DFT results

| formula | space group | case | theory | result |
|---|---|---|---|---|
| Ga$_6$Se$_5$S | P3m1 | uniaxial strain ∥ [1$\bar{1}$00]: +1.6% | HSE06+D3(BJ) | calculated min. direct gap 1.685 eV; energy relative to the unstrained structure 1.816 meV/atom; uniaxial stress σ (positive in tension) 1.563 GPa |
| HgMg$_3$STe$_3$ | P3m1 | - | MACE-MPA-0 (machine-learned potential) | lowest Γ-point phonon frequency excluding acoustic modes (imaginary reported as negative) 25.17 cm-1 |
| Al3PAs2 | P3m1 | +2.4% biaxial strain in the (0001) plane | PET-OMat-S+D3(BJ) (machine-learned potential) | atomic volume 23 Å³ per atom |
| Ca$_3$Al$_2$As$_4$ | C2/c | (010) plane strained biaxially by +2.4%, remaining dimensions unchanged | DFT (r2SCAN) | energy relative to the unstrained structure 10.03 meV/atom; half-trace of the in-plane stress tensor (compression negative) 2.539 GPa |